Simulation summary

1. monoclinic ZrO2 in P21/c, N on O's site next to Sr on Zr's site, charge +2, spin 1/2, on the O site with 3 Zr at a mean 2.09 Å, about C1 symmetry, nucleus: O with 1 N at 1.36 Å and 3 Zr at 2.26 to 2.42 Å, 1.36 Å from the atom with the most spin: DD-PBE0 on HSE06 geometries a_iso(¹⁷O) -12.4 MHz, anisotropic part b of the ¹⁷O hyperfine interaction (A∥ = a_iso + 2b) -22.2 MHz, oxygen-17 quadrupole coupling constant (QCC) -12.2 MHz, N↑ − N↓ in the atom's Voronoi cell 0.116 electrons
2. HfZrO4 in Pc, Mn on Hf's site, polar orthorhombic phase, Hf and Zr in alternate (001) planes, charge 0, spin 3/2, about C1 symmetry, nucleus: O with 1 Mn at 2.05 Å, 2 Zr at 2.15 to 2.41 Å and 1 Hf at 2.29 Å, 2.05 Å from the atom with the most spin: r²SCAN on HSE06 geometries (remark: in a test radical the isotropic part was over 25% off the all-electron value) a_iso(¹⁷O) -0.06 MHz, anisotropic part b of the ¹⁷O hyperfine interaction (A∥ = a_iso + 2b) 2.11 MHz
3. ferroelectric orthorhombic hafnium oxide, La–Ta complex (La_Hf–Ta_Hf), charge +1, spin 1/2, about C1 symmetry, nucleus: O with 3 Hf at 2.03 to 2.15 Å, 4.54 Å from the atom with the most spin: r²SCAN on HSE06 geometries (remark: a lower, rearranged state exists; the electron may be partly the host's own; in a test radical the isotropic part was over 25% off the all-electron value) a_iso(¹⁷O) -4.67 MHz, anisotropic part b of the ¹⁷O hyperfine interaction (A∥ = a_iso + 2b) -5.10 MHz
4. rutile tin dioxide, Sb–Zn complex (Sb_Sn–Zn_Sn), charge 0, spin 1/2, about Cs symmetry, nucleus: O with 2 Sn at 2.13 to 2.16 Å and 1 Zn at 2.27 Å, with the most spin: r²SCAN on HSE06 geometries (remark: in a test radical the isotropic part was over 25% off the all-electron value) a_iso(¹⁷O) -93.6 MHz, anisotropic part b of the ¹⁷O hyperfine interaction (A∥ = a_iso + 2b) -116 MHz
5. rock-salt magnesium oxide, Na–Ti complex (Na_Mg–Ti_Mg), charge 0, spin 1/2, about Cs symmetry, nucleus: O with 1 Ti at 2.10 Å and 5 Mg at 2.12 to 2.13 Å, 2.1 Å from the atom with the most spin, mean of 2 alike: HSE06 hybrid DFT a_iso(¹⁷O) 0.92 MHz, anisotropic part b of the ¹⁷O hyperfine interaction (A∥ = a_iso + 2b) -3.89 MHz, oxygen-17 quadrupole coupling constant (QCC) 0.80 MHz, EFG asymmetry parameter η 0.73, N↑ − N↓ in the atom's Voronoi cell 0.027 electrons, p-orbital spin population in the atom's PAW sphere 0.009 electrons
6. rutile (titanium dioxide), Ta substitutional on Ti (Ta_Ti), charge 0, spin 1/2, about C2v symmetry, nucleus: O with 3 Ti at 1.86 to 2.03 Å, 2.03 Å from the atom with the most spin, mean of 2 alike, the higher in isotropic coupling's size of 2 such: PBEsol on HSE06 geometries (remark: the defect's images may have set the spin's place) a_iso(¹⁷O) 3.93 MHz, anisotropic part b of the ¹⁷O hyperfine interaction (A∥ = a_iso + 2b) -1.74 MHz, N↑ − N↓ in the atom's Voronoi cell 0.010 electrons
7. alpha-Al2O3 in R-3c, Ga on Al's site next to Ga on Al's site, charge +1, spin 1/2, about C1 symmetry, nucleus: O with 2 Al at 1.86 to 1.91 Å and 1 Ga at 2.15 Å, with the most spin: r²SCAN on HSE06 geometries (remark: in a test radical the isotropic part was over 25% off the all-electron value) a_iso(¹⁷O) -74.7 MHz, anisotropic part b of the ¹⁷O hyperfine interaction (A∥ = a_iso + 2b) -87.0 MHz
8. wurtzite zinc oxide, Mo substitutional on Zn (Mo_Zn), charge +2, spin 1, about C3v symmetry, nucleus: O with 1 Mo at 1.91 Å and 3 Zn at 2.05 to 2.13 Å, 1.91 Å from the atom with the most spin, mean of 3 alike: r²SCAN on HSE06 geometries (remark: in a test radical the isotropic part was over 25% off the all-electron value) a_iso(¹⁷O) -3.11 MHz, anisotropic part b of the ¹⁷O hyperfine interaction (A∥ = a_iso + 2b) -5.26 MHz
9. β-gallium oxide, Li–N complex (Li_Ga–N_O), charge +1, spin 1, on the Ga site with 4 O at a mean 1.84 Å and the O site with 3 Ga at a mean 1.91 Å, about C1 symmetry, nucleus: O with 1 N at 1.27 Å, 1 Li at 1.92 Å and 1 Ga at 1.99 Å, 1.27 Å from the atom with the most spin: PBEsol on HSE06 geometries a_iso(¹⁷O) -12.0 MHz, anisotropic part b of the ¹⁷O hyperfine interaction (A∥ = a_iso + 2b) 17.9 MHz, oxygen-17 quadrupole coupling constant (QCC) -8.29 MHz, N↑ − N↓ in the atom's Voronoi cell 0.412 electrons
10. IGZO in P2/m, vacant O site (Va_O), Ga and Zn ordered in rows, charge +1, spin 1/2, on the O site with 3 In and 1 Zn at a mean 2.12 Å, about Cs symmetry, nucleus: O with 2 Ga at 1.90 Å and 1 Zn at 1.94 Å, 3.21 Å from the atom with the most spin: PBEsol on HSE06 geometries (remark: this charge is never the stable one) a_iso(¹⁷O) -26.1 MHz, anisotropic part b of the ¹⁷O hyperfine interaction (A∥ = a_iso + 2b) -2.62 MHz, oxygen-17 quadrupole coupling constant (QCC) 5.44 MHz, N↑ − N↓ in the atom's Voronoi cell 0.023 electrons
11. α-quartz silica in P3_221, Zr–O complex (Zr_Si–O_i), charge +1, spin 1/2, about C1 symmetry, nucleus: O with 1 O at 1.31 Å and 1 Si at 1.71 Å, 1.31 Å from the atom with the most spin: HSE06 hybrid DFT a_iso(¹⁷O) -34.6 MHz, anisotropic part b of the ¹⁷O hyperfine interaction (A∥ = a_iso + 2b) -59.8 MHz, oxygen-17 quadrupole coupling constant (QCC) -13.1 MHz, EFG asymmetry parameter η 0.48, N↑ − N↓ in the atom's Voronoi cell 0.321 electrons, site-projected net spin of s character (PAW sphere) 0.006 electrons
12. zircon (ZrSiO4), La–vacancy complex (La_Zr–Va_O), charge -2, spin 1/2, about Cs symmetry, nucleus: O with 1 Si at 1.61 Å, 1 Zr at 2.08 Å and 1 La at 2.60 Å, 4.67 Å from the atom with the most spin: DD-PBE0 on HSE06 geometries a_iso(¹⁷O) -6.26 MHz, anisotropic part b of the ¹⁷O hyperfine interaction (A∥ = a_iso + 2b) -0.62 MHz, oxygen-17 quadrupole coupling constant (QCC) -3.43 MHz, N↑ − N↓ in the atom's Voronoi cell 0.005 electrons